LC-ωPBE-D3(BJ)/SMD//B3LYP-D4 predicts that the aqueous cleavage of the Si-H bond of Si(SiH3)2F-H (a cluster model of silicon) by OH⁻ (3 further explicit waters, etchant at 1 mol/L, associative path) (remark: this method missed its lab check) has a ΔG(separated reactants → reactant complex) at 25 °C of 37.5 kJ mol⁻¹, a ΔG(separated reactants → intermediate adduct) at 25 °C of -15.9 kJ mol⁻¹, a relative Gibbs free energy of transition state 2 at 25 °C (Si–H bond cleavage plus 2 H transfers, separated reactants = 0) of 35.6 kJ mol⁻¹ and a free energy of the product complex with respect to the isolated reactants at 25 °C of -85.5 kJ mol⁻¹.
HSE06 (relaxed in HSE06) predicts that the chlorine-on-oxygen substitutional defect in amorphous indium-gallium-zinc oxide (In:Ga:Zn molar ratio of 5:1:3) (mean over sites, Fermi level at the conduction band minimum, against ½Cl2 and ½O2) (remark: a learned potential made the glass; not checked against measurements; some sites trap no further electrons) has a formation energy at charge +1 of 1.45 eV.
harmonic transition-state theory on optB88-vdW//rev-vdW-DF2 gives the reaction CH3CCH* → CH3CC* + H* on Al/Rh-terminated RhAl(110) (remark: the same calculation in rev-vdW-DF2 missed its lab check on barriers) a base-10 logarithm of the forward reaction rate constant in s⁻¹ at 200 °C of 0.5, a base-10 logarithm of the forward reaction rate constant in s⁻¹ at 300 °C of 3.0, a base-10 logarithm of the forward reaction rate constant in s⁻¹ at 400 °C of 4.7, a base-10 logarithm of the per-site reverse rate constant in s⁻¹ at 300 °C and unit coverages of 5.5 and a log10 of the reaction probability per gas-surface collision at 300 °C of 0.0.
LAK on r2SCAN geometries gives an In atom (with a share of the trapped electrons; neighbours O at 2.21, 2.24, 2.27, 2.37, 2.39 and 2.41 Å; nearest metal In at 2.86 Å; 3.55 Å from the defect) at an O vacancy holding one H (charge -1; as H on metal; the missing O was bonded to 2 In and 1 Zn; nearest metals In at 2.0 Å, Zn at 2.3 Å, In at 2.5 Å, Ga at 2.8 Å and Ga at 3.4 Å) in amorphous InGaZnO_x (In/Ga/Zn molar ratio 3/2/1) (remark: such values missed their lab check, which had only other elements; a learned potential made the glass; it may ionize in a larger cell; metals trap two of the electrons, and in HSE06 such forms are almost never as stable as charge +1; the sign means little, as η is near 1) an indium-115 quadrupolar coupling C_Q of 149 MHz and an asymmetry parameter of the nuclear quadrupole interaction of 0.97.
RPBE//rev-vdW-DF2 predicts that MoOBr2 adsorbed on the (110) facet of Mo3Si with Si as the terminating layer (remark: the same calculation in rev-vdW-DF2 missed its lab check on binding energies) has a harmonic-oscillator adsorption free energy at 10 Pa, 200 °C of -0.86 eV, a harmonic-oscillator adsorption free energy at 10 Pa, 300 °C of -0.55 eV and a harmonic-oscillator adsorption free energy at 10 Pa, 400 °C of -0.25 eV.
rev-vdW-DF2 gives the ALD surface step Al(N(CH3)2)Cl2* → AlCl2* + N(CH3)2* on the Al/Ir-terminated IrAl(110) slab an Al-N separation at the saddle point for the dissociating bond of 2.56 Å, a magnitude of the imaginary vibrational wavenumber at the saddle point, slab kept rigid of 97 1/cm, a Bader charge on the adsorbate in the transition state (net) of 0.08 e and a ZPVE correction to the forward barrier height of -0.05 eV.
r2SCAN + transition-state theory with a kT/h prefactor predicts that a dangling bond of Si3≡Si• type near the Si(001)/Al2O3 interface (0.9 Å into the Si from interface 1, the upper (001) face of Si against Al2O3, total charge 0, reaction: Si-H + H2O → Si-OH + H2) (remark: one path at one site in one model; a route with other bond changes is lower; not checked against measurements) has a log10 of the ZPE-corrected forward rate constant in s⁻¹ at 125 °C of -5.5, a log10 of the ZPE-corrected forward rate constant in s⁻¹ at 400 °C of 2.2, a common logarithm of the zero-point-corrected back-reaction rate in s⁻¹ at 125 °C of -10.8 and a common logarithm of the zero-point-corrected back-reaction rate in s⁻¹ at 400 °C of -0.9.
r2SCAN+rVV10 predicts that planar-constrained hexagonal h-AlN with 6.25% of the cations replaced by Zn and 2.08% by W (stress-free, one quasi-random Al44Zn3WN48 cell) has an ECN of N of 4.6 and a mean bond distance of N to its bonded neighbours of 1.949 Å.
rev-vdW-DF2//r2SCAN+rVV10 gives neopentane adsorbed on hydroxylated α-Al2O3(0001), with 15.3 bridging OH per nm² (coverage 0.73 per nm², intact) (remark: not checked against measurements) an Ead (negative values indicate attraction to the surface) of -0.34 eV.
harmonic transition-state theory on r2SCAN+rVV10//rev-vdW-DF2 gives MoO2(NH)Cl* dissociation to MoO2Cl* + NH* on β-Mo2N(001) (Mo/N termination) (remark: the same calculation in rev-vdW-DF2 missed its lab check on barriers) a base-10 logarithm of the per-site reverse rate constant in s⁻¹ at 300 °C and unit coverages of 5.0.
binary-encounter-Bethe (BEB) theory on Hartree-Fock orbitals with an ωB97M-V threshold gives gaseous La(OMe)3 (name: trimethoxolanthanum) (remark: not checked against measurements; Hartree-Fock's electronic state may differ from DFT's) a maximum total EI cross section of 18.5 Å² and an incident electron energy at maximum ionization cross section of 82 eV.
ωB97M-V/C-PCM//B3LYP-D4 gives the rupture of the Si–N linkage of Si(NH2)3-N(SiH3)2, a molecular model of silicon nitride, by F⁻ together with NH4⁺ in aqueous medium (3 further explicit waters, etchant at 1 mol/L, its parts already together, associative path) (remark: this method missed its lab check) a ΔG(separated reactants → reactant complex) at 25 °C of 29.1 kJ mol⁻¹, a ΔG‡(TS1) vs. separated reactants (Si–O formation + H transfer, 25 °C) of 63.7 kJ mol⁻¹, a ΔG(INT1, adduct) at 25 °C relative to separated reactants of 10.3 kJ mol⁻¹, a relative Gibbs energy of TS2 (hydrogen transfer, 25 °C, separated reactants as zero) of 23.6 kJ mol⁻¹, a ΔG(separated reactants → adduct Int2) at 25 °C of -10.4 kJ mol⁻¹ and a ΔG(isolated reactants → TS3) at 25 °C with the Si-F bond forming in TS3 of 24.1 kJ mol⁻¹.